Computed values

Crystal & Space group & Functional & Energy relative to the composition-weighted average of Ba₂CaSnTe₄ and Ba₂CaGeTe₄ in their P2/m forms [meV per atom] \\
\hline
Ba4Ca2SnGeTe8 & C2/m & r²SCAN & 1.898 \\